When C interstitial near the 4H-SiC(112̄0)/nitrided SiO₂ interface (0.9 Å into the 4H-SiC from interface 2, bonded to 1 O at charge +2, bonded to 1 N + 3 Si at charge -2) is calculated with DFT-HSE06 (remark: one site in one model; not converged with the cell's size; its depth differs with its charge; this method missed its lab check), the Fermi level above the 4H-SiC VBM at which charge states +2 and +1 have equal formation energy is 0.42 eV, the +2/+1 ionization level below the CBM of 4H-SiC is 2.72 eV, the (+2/+1) charge transition level above the a-SiO₂ VBM is 3.01 eV and the EC − Et (+2/+1, a-SiO₂) is 4.46 eV.